First-principles data

hexagonal SrPtGa (P-6m2), Cd at the Ga position, sublattice concentration 1/8 by hybrid DFT (HSE06) (remark: doubtful: it includes the strain energy of another functional's geometry) -> substitutional energy 0.59 eV
rhombohedral Y3Ag3SnSe8 (R-3m), Pb at the Ag position, sublattice concentration 1/6 by GAM (remark: doubtful: it includes the strain energy of another functional's geometry) -> substitutional energy -0.89 eV
hexagonal Co2Al5 (P6_3/mmc), Re at the Co position (12-fold site), sublattice concentration 1/8 by DFT (r2SCAN) -> substitutional energy 0.82 eV
orthorhombic Ta2Zn3Al3 (Pmmm), In at the Zn position (next to 4 Al, 4 Ta and 4 Zn), sublattice concentration 1/12 by MACE-MPA-0 (machine-learned potential) -> substitutional energy 0.89 eV
cubic Cr (Pm-3n), substitutional Li atom (14-fold site), sublattice concentration 1/32 by hybrid DFT (HSE06) -> substitutional energy 2.53 eV
delafossite LaCuO2, W at the Cu position, sublattice concentration 1/8 by DFT (r2SCAN) (remark: doubtful: the run may have ended in a false, metastable or unconverged electronic or spin state) -> substitutional energy 3.19 eV
4H(b)-TaSe2, N at the Se position (site 1 of 2), sublattice concentration 1/24 by PET-OMAD-S (machine-learned potential) (remark: doubtful: it includes the strain energy of another functional's geometry) -> substitutional energy 0.00 eV
D024 TiPd3 (P63/mmc), Sb substituting for Ti (site 2 of 2), 1 in 12 by DFT (r2SCAN) -> substitutional energy 1.27 eV
monoclinic CdHg2STe2 (Cm), Li at the Cd position, sublattice concentration 1/6 by hybrid DFT (HSE06) (remark: doubtful: it includes the strain energy of another functional's geometry) -> substitutional energy 0.09 eV
B1 NbC, Ba at the Nb position, sublattice concentration 1/16 by DFT (LDA) (remark: doubtful: it includes the strain energy of another functional's geometry) -> substitutional energy 8.49 eV
tetragonal La5GaTe8 (I-4), Ca at the La position (site 2 of 2), sublattice concentration 1/10 by r2SCAN+SOC (remark: doubtful: it includes the strain energy of another functional's geometry) -> substitutional energy 1.34 eV
orthorhombic BaCo2S3 (Cmcm), Br at the S position (4-fold site), sublattice concentration 1/12 by r2SCAN+rVV10 (remark: doubtful: it includes the strain energy of another functional's geometry) -> substitutional energy 0.72 eV
rhombohedral Y8BTe4Se3 (R-3m), P at the Te position (site 1 of 2), sublattice concentration 1/8 by DFT (r2SCAN) -> substitutional energy 0.92 eV
tetragonal Rb2HgSnTe4 (I-42m), Sr at the Rb position, sublattice concentration 1/8 by SevenNet-l3i5+D3(BJ) (machine-learned potential) -> substitutional energy -1.24 eV
hexagonal La10Ge3As3 (P-62m), Pb at the Ge position, sublattice concentration 1/6 by SOGGA (remark: doubtful: it includes the strain energy of another functional's geometry) -> substitutional energy 0.59 eV
hexagonal WSi2 (P6_222), Au at the Si position, sublattice concentration 1/18 by r2SCAN+rVV10 (remark: doubtful: it includes the strain energy of another functional's geometry) -> substitutional energy 1.58 eV